At the DFT-r2SCAN level, Zr-doped Σ11 (332)[1-10] symmetric tilt grain boundary in bcc Mo (one solute atom per 0.93 nm²) (remark: only its sign was checked against measurements) shows a Rice-Wang change in the work of separation per solute atom (negative if embrittling) (solute at its most stable site on either fracture surface) of -0.42 eV and a change in the work of separation per area (solute at its most stable site on either fracture surface) of -0.07 J/m².

According to RPBE, O segregated at the Σ5 (210)[001] symmetric tilt grain boundary in fcc Cu (one solute atom per 0.86 nm²) (remark: only its sign in r2SCAN was checked against measurements) has a Rice-Wang change in the work of separation per solute atom (negative if embrittling) (solute at its most stable site on either fracture surface) of -0.98 eV.